We ran PET-OMat-S (machine-learned potential) on Hf2MnIr2NiAl2 (P-4m2) and found that its C44 is 80.12 GPa, its νH is 0.326, its aggregate compressional wave velocity VP is 4.706 km s⁻¹, its transverse elastic wave velocity in the polycrystal is 2.391 km s⁻¹ and its elastic-constant Debye temperature TD is 323.7 K.

We ran DFT (PBEsol) on K3BiAs6Se12 (P-3) and found that its mean atomic volume is 27.8 Å3/atom.

When Hf3Zr3GeSi2 (P-62m) is calculated with mBEEF (remark: doubtful), the electronic DOS in a window of about ±0.2 eV centered on the Fermi energy is 0.539 states/eV per atom.

When GaCuSO (R3m) is calculated with DFT (PBEsol) (remark: doubtful: the gap is so narrow that the bands may be crossed or inverted), the calculated lowest direct bandgap is 0.063 eV.

When Ta3WAs4 (Cm) is calculated with MACE-MPA-0 (machine-learned potential), the modulus of rigidity (Hill average) is 77.58 GPa, the Young's modulus (Voigt–Reuss–Hill average) is 203.5 GPa, the highest phonon frequency at q = 0 for the cell used in the calculation is 198.4 1/cm, the energy relative to the ordered Cc structure is -0.172 meV per atom, the νH is 0.312 and the aggregate compressional wave velocity VP is 4.779 km s⁻¹.

When Ba3Zn2Pb2Si2 (Cm) is calculated with DFT (PBEsol), the elastic-constant Debye temperature TD is 226.5 K.

When TaW3Mo4Ru4Pt4 (Immm) is calculated with r2SCAN meta-GGA, the mean atomic volume is 15.0 Å3/atom.

We ran DFT (PBEsol) on ZnCrO2 (Cmmm) (remark: doubtful: the result may have an error that comes from the set-up or the analysis) and found that its max. atomic spin moment ms is 3.011 μB.

We ran r2SCAN+D3(BJ) on 1T-tantalum disulfide (+2% strain along the [11-20] axis, no transverse cell relaxation) and found that its electronic DOS in a window of about ±0.2 eV centered on the Fermi energy is 0.532 states/eV per atom, its average electron speed at the Fermi level is 5.163 10⁵ m/s, its elastic strain energy is 3.891 meV per atom and its axial stress under uniaxial loading (tensile positive) is 3.245 GPa.

We ran MN15 on CdSnZn2Te4 (Ama2) and found that its calculated energy band gap is 1.94 eV.

We ran DFT-LDA on MgMnF6 (Fm-3m) (spin-parallel state) and found that its mean atomic volume is 13.1 Å3/atom.

When gallium antimonide is calculated with rev-vdW-DF2, the mean atomic volume is 30.1 Å3/atom.

We ran r2SCAN+D3(BJ) on LiO2F (P42/ncm) and found that its directionally averaged hole effective mass (harmonic mean) is 4.843 m0.

We ran EAM (force field) on CoPtAl6 (P-6m2) and found that its lowest optical phonon frequency at Γ (imaginary shown as negative) is -27.13 1/cm.

When xenon difluoride (I4/mmm) (P = 4 GPa) is calculated with r2SCAN+D3(BJ), the lowest optical phonon frequency at Γ (imaginary shown as negative) is 167.3 1/cm.

When CaNiSi2 (Cmmm) is calculated with TM, the electronic DOS in a window of about ±0.2 eV centered on the Fermi energy is 0.397 states/eV per atom and the ΔE relative to Cmcm is 26.30 meV per atom.

We ran r2SCAN meta-GGA on Zn2MnWO6 (P21/c) and found that its net spin moment is 0.50 μB per atom.

When Co3PdPt2 (Amm2) is calculated with HISS, the electronic DOS in a window of about ±0.2 eV centered on the Fermi energy is 0.274 states/eV per atom, the spin polarisation in the vicinity of the Fermi level is -20.06 % and the max. atomic spin moment ms is 2.452 μB.

We ran DFT-LDA on Ga4SeS3 (Cm) and found that its calculated lowest direct bandgap is 1.095 eV.

When Ta3Fe (Pm-3n) is calculated with r2SCAN meta-GGA, the mean atomic volume is 16.1 Å3/atom.

We ran HSE06 hybrid DFT on Ta3WO6 (R3) and found that its electronic DOS in a window of about ±0.2 eV centered on the Fermi energy is 0.387 states/eV per atom.

When ZrHfSe2Te2 (P2/m) (+1.5% axial strain in the [100] direction) is calculated with DFT-LDA, the mean atomic volume is 26.0 Å3/atom.

We ran DFT (PBEsol) on Ru2Ir9Co (P4/mmm) (biaxial ε∥ = -1.2%, (001) plane) and found that its mean atomic volume is 13.5 Å3/atom.

We ran PET-OMat-S (machine-learned potential) on AgNi2VS4 (P-42m) and found that its formation energy from the elements is -0.57 eV/atom.

We ran PET-OMat-S (machine-learned potential) on MgCd3STe3 (P3m1) and found that its bulk modulus is 37 GPa.

We ran HSE06+D3(BJ) on Zn2Sc2S2Se3 (P-3m1) and found that its mean atomic volume is 22.4 Å3/atom.

We ran r2SCAN meta-GGA on tungsten dioxide (Pbcn) (in the SnO2 lattice) and found that its electronic DOS in a window of about ±0.4 eV centered on the Fermi energy is 0.387 states/eV per atom.

When scheelite-type potassium pertechnetate (biaxial ε∥ = +0.8%, (001) plane) is calculated with rSCAN (remark: doubtful), the directionally averaged hole effective mass (harmonic mean) is 4.957 m0.

When K2Hg2STeSe (Cm) is calculated with DFT (PBEsol), the formation energy from the elements is -0.61 eV/atom.

We ran DFT (PBEsol) on Ca4SbBr5 (C2/m) and found that its formation energy from the elements is -1.91 eV/atom.

We ran r2SCAN+D3(BJ) on VPt3Se4Te4 (P3m1) (spins ferromagnetic) and found that its formation energy from the elements is -0.41 eV/atom.

When Co2NiGa3 (P4/mmm) (biaxial ε∥ = -1.5%, (001) plane) is calculated with HSE06 hybrid DFT, the electronic DOS in a window of about ±0.2 eV centered on the Fermi energy is 0.177 states/eV per atom.